Computed values

compound; space group; case; theory; remark; result
Mn2AuN; R-3m; -; DFT (PBEsol); -; "density of states within about 0.2 eV of the Fermi energy 0.531 states/eV per atom; mean carrier speed at the Fermi energy 3.067 10⁵ m/s; degree of spin polarisation around E_F -49.20 %; G_Hill 85.94 GPa; Young's modulus (Voigt–Reuss–Hill average) 227.6 GPa; elastic tensor component C11 343.5 GPa"
Ge₂STe (112̄0) surface; R3m; 8.0 Å thin film; optB86b-vdW; -; calculated minimum direct band gap 0.852 eV
AuNb₈ (101) surface; I4/mmm; 9.5 Å thin film; r2SCAN+SOC; -; density of states within about 0.2 eV of the Fermi energy 1.066 states/eV per atom
Sn; P63/mmc; (0001) surface, 3.8 Å film, hydrogen-capped; r2SCAN meta-GGA; -; IP 5.1 eV
PbSnMn; Ima2; -; r2SCAN meta-GGA; -; "density of states within about 0.4 eV of the Fermi energy 0.623 states/eV per atom; degree of spin polarisation around E_F -29.01 %; largest single-site spin moment (m_max) 3.438 Bohr magnetons"
InScS₃; -; La_Sc in a sheet, 1 of 4 replaced; DFT-LDA; doubtful; IP 6.6 eV
Sn₆GaBa₂; Fm3̄m; Al_Ga, 1 of 4 replaced; SCAN+rVV10; -; density of states within about 0.4 eV of the Fermi energy 0.514 states/eV per atom
Heusler Co₂MnSi; Fm3̄m; Ru_Co, 1 of 16 replaced; r2SCAN meta-GGA; -; "a-axis length 5.608 angstrom; average bond length at the dopant site (8 nearest neighbors) 2.477 angstrom; change in average atomic volume 1.294 %"
Cu₂Ac₂O₂SeS; Imma; -; r2SCAN meta-GGA; -; atomic volume 19 Å3/atom
AlAg₄Au (010) surface; Cmmm; 12.5 Å thin film; r2SCAN meta-GGA; -; density of states within about 0.2 eV of the Fermi energy 0.299 states/eV per atom
Zr₅YN₆; C2/m; -; PET-OMat-S (machine-learned potential); -; atomic volume 12 Å3/atom
SiGeC₂; Cm; -; HSE06 hybrid DFT; -; "average bond length from Si to its 4 closest atoms 1.893 angstrom; average bond length from Ge to its 4 closest atoms 1.965 angstrom"
Na3LiRu4O8; C2/m; -; r2SCAN meta-GGA; -; "average bond length from Li to its 6 closest atoms 2.064 angstrom; average bond length from Na to its 6 closest atoms 2.176 angstrom"
Ba2PtPd; P21/m; (100) surface, 5.7 Å film; r2SCAN meta-GGA; -; surface energy σ 0.4 J/m^2
TiAl3-type InPd₃; -; Ni_In, 1 of 8 replaced; r2SCAN meta-GGA; -; "a-axis length 4.066 angstrom; unit-cell parameter c 7.630 angstrom; average bond length at the dopant site (12 nearest neighbors) 2.765 angstrom; change in average atomic volume -1.331 %"
LaYInGa; F-43m; (110) surface, 5.3 Å film; r2SCAN meta-GGA; -; surface energy σ 0.9 J/m^2
Ti₂WSi₂C₅; R3m; -; r2SCAN+SOC; -; density of states within about 0.4 eV of the Fermi energy 0.260 states/eV per atom
Y2Sc5AlN8; C2/m; O substituting for N (next to 4 Sc and 2 Y), 1 in 16; r2SCAN meta-GGA; -; "a-axis length 10.10 angstrom; unit-cell edge length b 4.606 angstrom; unit-cell parameter c 9.174 angstrom; average bond length at the dopant site (6 nearest neighbors) 2.337 angstrom; change in average atomic volume -0.394 %"
Pb7HgTe8; Pmmm; -; r2SCAN meta-GGA; -; "calculated max. energy gap near E_F 0.229 eV; calculated highest occupied to lowest unoccupied eigenvalue gap 0.229 eV"
ScY₂Te₂ (100) surface; P4/mbm; 12.0 Å thin film; HSE12s; -; vacuum work function 3.5 eV
InRu₃Y₄; P4/mmm; Ga_In, 1 of 4 replaced; DFT (PBEsol); -; density of states within about 0.4 eV of the Fermi energy 0.561 states/eV per atom
A15 Cr₃Si; -; Cd_Cr, 1 of 24 replaced; MACE-MPA-0 (machine-learned potential); -; energy of substitution 3.6 eV
Mg₃Si₂; P4/mbm; neutral Krᵢ, supercell of 40 atoms, under silicon-rich conditions; HSE06 hybrid DFT; doubtful: it includes the strain energy of another functional's geometry; defect formation energy 4.6 eV
Zn₃Be₃SeTe₅; P3m1; -; DFT (PBEsol); -; "calculated max. energy gap near E_F 0.952 eV; calculated highest occupied to lowest unoccupied eigenvalue gap 0.952 eV"